DFT results

ωB97M(2)//PBE0-D3(BJ) predicts that the gas-phase reaction SbH2(NMe2) → SbH + HNMe2 (remark: not checked against measurements) has an enthalpy of reaction at 298 K of 78.6 kJ mol⁻¹. CCSD(T)//ωB97X-D3(BJ) gives the gas-phase protolysis ZnCl2 + N2H4 → Zn(NH2NH)Cl + HCl a ΔH$_{rxn}$ at 298 K of 106.5 kJ mol⁻¹. r2SCAN-D4//PBE0-D3(BJ) predicts that the gas-phase reaction CH2CHCHCHCCH → CH2CCHCHCCH + H has an enthalpy of reaction at 298 K of 370.8 kJ mol⁻¹. r2SCAN-D4//ωB97X-D3(BJ) predicts that the gas-phase insertion pathway from SiCl(CH$_{3}$)$_{3}$ + SiH$_{2}$ to CH$_{3}$Si(CH$_{3}$)$_{2}$SiH$_{2}$Cl has a ΔH$_{rxn}$ at 298 K of -221.8 kJ mol⁻¹. ωB97M-V//ωB97X-D3(BJ) gives the gas-phase abstraction Ru(acac)2(CO)2 + H → Ru(CH3C(O)CHC(CH2)O)(acac)(CO)2 + H2 (acac: acetylacetonate) (remark: this method missed its lab check on transition metals' reaction enthalpies) a ΔH$_{rxn}$ at 298 K of -34.8 kJ mol⁻¹, a Gibbs free energy of reaction at 100 °C and 1 bar of -41.9 kJ mol⁻¹, a Gibbs free energy of reaction at 200 °C and 1 bar of -44.3 kJ mol⁻¹, a Gibbs free energy of reaction at 300 °C and 1 bar of -46.8 kJ mol⁻¹ and a Gibbs free energy of reaction at 400 °C and 1 bar of -49.5 kJ mol⁻¹. PBE0-D3(BJ)//ωB97X-D3(BJ) predicts that the gas-phase reaction Al(CH3CH(CH3)O)(CH3)2 + HOSiH2OSiH2OH → Al(OSiH2OSiH2OH)(CH3CH(CH3)O)(CH3) + CH4 (second reactant: a molecular model of a pair of neighbouring silanols; surface modeled: silica) (remark: not checked against measurements; the new group bends back onto the metal, which a surface may not allow) has a ΔH$_{rxn}$ at 298 K of -227.4 kJ mol⁻¹. PBE0-D3(BJ) predicts that the gas-phase reaction B(NEt2)3 + NH3 → B(NH2)(NEt2)2 + HNEt2 (remark: not checked against measurements) has an enthalpy of reaction at 298 K of -4.5 kJ mol⁻¹ and a ΔS of reaction at T = 298 K and p = 1 bar of 50 J/(mol K). ωB97M-V//PBE0-D3(BJ) gives the gas-phase reaction MoOBr3 → MoBr3 + O (remark: not checked against measurements) an enthalpy of reaction at 298 K of 569.4 kJ mol⁻¹.